Compound	Space group	Functional	ΔE<sub>f</sub> [eV per atom]
tetragonal bilayer Ruddlesden–Popper La<sub>3</sub>Ni<sub>2</sub>O<sub>7</sub>	-	r²SCAN	-2.77
tetragonal KMnVO<sub>4</sub>	I-4	r2SCAN+U	-2.31